Calculated properties

formula; space group; functional; remark; enthalpy of formation [eV atom⁻¹]
SrBi2HfO6; R3; MACE-MPA-0 (machine-learned potential); -; -2.39
Ti3NbCu2Al6; R3m; r2SCAN+D3(BJ)-ATM; -; -0.44
Cs2AsBr5; I4mm; r2SCAN+D3(BJ); -; -1.49
Zr4Ta4ZnAu3; I4mm; DFT (PBEsol); -; -0.28
NaLaSn2O6; R3; r2SCAN meta-GGA; doubtful; -2.34
half-Heusler CoNbSb; F-43m; MACE-MPA-0 (machine-learned potential); -; -0.26
YClBr2; C2/m; rVV10; -; -2.29
Hf2Ti3N4; P-3m1; OFR2; -; -1.80